Calculated properties

Task: estimate the r²SCAN result for ordered Hf2.5Zr0.5C2 (C2/m).
Answer: magnetization M 0.00 μB per atom

Task: estimate the optB86b-vdW result for TiTaSe4 (P2/m).
Answer: magnetization M 0.00 μB per atom